DFT results

compound  symmetry  case  theory  remark  result  lab value
rhombohedral perovskite lanthanum chromite  -  (10-10) plane strained biaxially by +3%, remaining dimensions unchanged  mBJ  -  hole mass (harmonic mean over directions) 5.162 m_e; largest spin moment on one atom 2.661 μB  unstrained LaCrO3 (orthorhombic perovskite, Pnma): ordered moment = 2.5 μB (for Cr, neutron diffraction)
AgGa3AsPSe2  P2, monoclinic  ordered variant in P2  PBEsol  doubtful: the gap is so narrow that the bands may be inverted  hole mass (harmonic mean over directions) 0.088 m_e  -
Li3AgI4  Pc, monoclinic  -  r2SCAN+D3(BJ)-ATM  -  hole mass (harmonic mean over directions) 1.019 m_e  -
Cs2NaRhF6  Fm-3m, cubic  -  PBEsol  doubtful  hole mass (harmonic mean over directions) 9.307 m_e  -
La2SiO5  C2/c  -  r2SCAN+SOC  -  hole mass (harmonic mean over directions) 2.172 m_e  -
C16H8Te3  P2_12_12_1, orthorhombic  -  HSE06+D3(BJ)  doubtful  hole mass (harmonic mean over directions) 2.361 m_e  -
KTlMnSnI6  R3, rhombohedral  -  TASK  -  hole mass (harmonic mean over directions) 0.516 m_e; largest spin moment on one atom 4.530 μB  -
LaAlTeSe  Pm, monoclinic  -  PBEsol  doubtful: the gap is so narrow that the bands may be inverted  hole mass (harmonic mean over directions) 0.168 m_e  -
In2Al3BN6  R3  -  r²SCAN  -  hole mass (harmonic mean over directions) 1.588 m_e  -
K3BrI2  Imm2  -  r²SCAN  doubtful  hole mass (harmonic mean over directions) 5.172 m_e  -
CdBe4S3Te2  Imm2, orthorhombic  applied [001]–[100] shear of +2.25%  r²SCAN  -  hole mass (harmonic mean over directions) 0.456 m_e; energy relative to the unstrained cell 1.497 meV/atom; shear stress 1.089 GPa  -
SiC2N4  Pn-3m, cubic  under biaxial strain of +1% in the (001) plane  PBEsol  doubtful  hole mass (harmonic mean over directions) 0.866 m_e  -
Sr2In2O2S3  C2/m, monoclinic  -  EV93  doubtful  hole mass (harmonic mean over directions) 1.238 m_e  -
defect chalcopyrite CdAl2Te4  -  -  r²SCAN  -  hole mass (harmonic mean over directions) 0.392 m_e  -
SnGeSi3  C2/m, monoclinic  -  LDA  -  hole mass (harmonic mean over directions) 0.132 m_e  -
Al2Ge2TeSe  P2/m, monoclinic  -  r2SCAN+rVV10  -  hole mass (harmonic mean over directions) 0.338 m_e  -
C18H12N4  P-1, triclinic  -  PBEsol+D3(BJ)  doubtful  hole mass (harmonic mean over directions) 0.955 m_e  -
magnesium cyanamide  C2/m, monoclinic  -  rev-vdW-DF2  -  hole mass (harmonic mean over directions) 1.191 m_e  -
β-CuCNS  R3m, rhombohedral  uniaxial strain ∥ [11-20]: +1.6%  r²SCAN  -  hole mass (harmonic mean over directions) 0.707 m_e; energy relative to the unstrained cell 0.420 meV/atom; uniaxial stress, positive in tension 0.589 GPa  -
Al5P2AsSb2  Imm2, orthorhombic  P = 3 GPa  r²SCAN  -  hole mass (harmonic mean over directions) 0.275 m_e  -
C3H5NTe2  P-1, triclinic  P = 1 GPa  rVV10  doubtful  hole mass (harmonic mean over directions) 1.294 m_e  -
BaSiO3  Pm-3m  on the lattice of SrSiO3  MS2  -  hole mass (harmonic mean over directions) 0.661 m_e  -
AgSbS16F6  C2/c, monoclinic  P = 1.5 GPa  r2SCAN+D3(BJ)-ATM  doubtful  hole mass (harmonic mean over directions) 2.476 m_e  -
LiNCO  R-3, rhombohedral  -  r2SCAN+D3(BJ)  -  hole mass (harmonic mean over directions) 2.919 m_e  -